Simulation summary

Task: estimate the r²SCAN+rVV10 result for one CH4 molecule in OSG (SiCOH) with two methyl groups per three Si atoms (modeled as Si27C18O45H54) (at one cell's bottleneck, centred 2.17 Å from the nearest atom of the undisturbed glass, closest contact H to H 2.23 Å) (remark: not checked against measurements; the glass is a bond-switching model).
Answer: ETS − E_gas for permeation (TS: highest point of the easiest path through the glass, gas: free-gas reference state) 0.12 eV, ETS − E_min for diffusion (TS: highest point of the easiest path through the glass, min: lowest-energy site) 0.40 eV and ΔZPE (permeation barrier) 0.07 eV

Q: What does PBE0-D3(BJ) on r²SCAN+rVV10 geometries give for one CH4 molecule in amorphous SiO2 (remark: not checked against measurements; a learned potential made the glass)?
A: The overall permeation barrier along the optimal minimum-energy path (MEP) through the glass, referenced to the isolated gas species (5-cell median) is 1.45 eV and the migration barrier from the lowest-energy site to the highest saddle point on the most favorable path through the glass, median across 5 simulation cells is 1.77 eV.